Calculated properties

With r²SCAN, we obtain for a SnTa₈(110) slab (I4/mmm) (20.8 Å thin film) an avg. NN distance rNN of 2.825 Å, a height difference between the highest and lowest nuclei in the film of 18.49 Å and a minimum atomic pair distance r_min of 2.768 Å.
Calculations on an Al₂Cu₄Ni(010) slab (Cm) (8.9 Å thin film) with r²SCAN yield an avg. NN distance rNN of 2.455 Å, a height difference between the highest and lowest nuclei in the film of 7.309 Å and a minimum atomic pair distance r_min of 2.366 Å.
Calculations on a Hf₃Si(110) slab (I-4) (7.6 Å thin film) with r²SCAN yield an avg. NN distance rNN of 2.724 Å, a height difference between the highest and lowest nuclei in the film of 5.699 Å and a minimum atomic pair distance r_min of 2.639 Å.
Calculations on a GdTe₂(100) slab (P4/nmm) (4.4 Å thin film) with GGA-PBEsol yield an avg. NN distance rNN of 3.083 Å, a height difference between the highest and lowest nuclei in the film of 3.486 Å and a minimum atomic pair distance r_min of 3.011 Å.
With rVV10, we obtain for a free-standing 2D crystal of AuLaSTe (R-3m) (1L) an avg. NN distance rNN of 2.808 Å, a distance between the outermost atomic planes of 8.884 Å and a lattice parameter along the a axis of 4.710 Å.
Calculations on the (110) surface of BaZn (Pm-3m) (16.9 Å film) with r²SCAN yield an avg. NN distance rNN of 3.399 Å, a height difference between the highest and lowest nuclei in the film of 14.52 Å and a minimum atomic pair distance r_min of 3.338 Å.
With r²SCAN, we obtain for the (010) surface of IrPTe (Pmn21) (4.9 Å film) an avg. NN distance rNN of 2.403 Å, a height difference between the highest and lowest nuclei in the film of 4.447 Å and a minimum atomic pair distance r_min of 2.338 Å.
With r²SCAN, we obtain for the (11-20) surface of SrMgPdAg (R3m) (11.5 Å film) an avg. NN distance rNN of 2.793 Å, a height difference between the highest and lowest nuclei in the film of 9.231 Å and a minimum atomic pair distance r_min of 2.577 Å.
Calculations on a Ga₃PAs₂(110) slab (C222₁) (5.3 Å thin film) with HSE06 yield an avg. NN distance rNN of 2.433 Å and a minimum atomic pair distance r_min of 2.297 Å.
Calculations on an Ir₄Mn(110) slab (I4/m) (8.5 Å thin film) with r²SCAN (remark: not the ground state) yield an avg. NN distance rNN of 2.565 Å, a height difference between the highest and lowest nuclei in the film of 7.255 Å and a minimum atomic pair distance r_min of 2.548 Å.
With GGA-PBEsol, we obtain for a Fe₅Si(10-10) slab (P-3m1) (10.2 Å thin film) an avg. NN distance rNN of 2.344 Å, a height difference between the highest and lowest nuclei in the film of 8.933 Å and a minimum atomic pair distance r_min of 2.277 Å.
With GGA-PBEsol, we obtain for the (100) surface of GdVO4 (I41/amd) (7.2 Å film) an avg. NN distance rNN of 1.796 Å, a height difference between the highest and lowest nuclei in the film of 6.105 Å and a minimum atomic pair distance r_min of 1.657 Å.
Calculations on a CuAu-type BiLi(110) slab (21.3 Å thin film) with GGA-PBEsol yield an avg. NN distance rNN of 3.081 Å, a height difference between the highest and lowest nuclei in the film of 18.51 Å and a minimum atomic pair distance r_min of 3.017 Å.
With GGA-PBEsol, we obtain for a UAs₂(100) slab (P4/nmm) (5.9 Å thin film) an avg. NN distance rNN of 2.746 Å, a height difference between the highest and lowest nuclei in the film of 3.835 Å and a minimum atomic pair distance r_min of 2.738 Å.
Calculations on a free-standing 2D crystal of Zr₂Hf₃SSe₉ (Cm) (number of layers: 2) with HSE06+D3 yield an avg. NN distance rNN of 2.639 Å, a distance between the outermost atomic planes of 9.489 Å and a mean interlayer spacing ⟨d⟩ of 6.309 Å.
With GGA-PBEsol, we obtain for a Sn₂Pb₂SeTe₃(10-10) slab (R-3m) (5.1 Å thin film) an avg. NN distance rNN of 2.896 Å, a height difference between the highest and lowest nuclei in the film of 4.835 Å and a minimum atomic pair distance r_min of 2.658 Å.